Simulation summary

When a Zn atom (bonded to 5 O; 2.75 Å from the defect) at interstitial H (charge -1; as a hydroxyl; nearest metals Zn at 2.4 Å, In at 2.7 Å, Zn at 2.8 Å, In at 2.9 Å and In at 2.9 Å) in a-InGaZnO4 (low density, 5.24 g/cc) is calculated with HSE06 on r2SCAN geometries (remark: such values missed their lab check; a learned potential made the glass; it may ionize in a larger cell; metals trap two of the electrons, and in HSE06 such forms are almost never as stable as charge +1), the quadrupole coupling C_Q of ⁶⁷Zn is 17.0 MHz.